Calculated properties

Q: What does DFT-HSE06 give for Ca7Ge2S6 (space group R-3m)?
A: The theoretical minimum vertical gap between the valence and conduction bands is 1.57 eV and the theoretical band gap with SOC is 1.10 eV.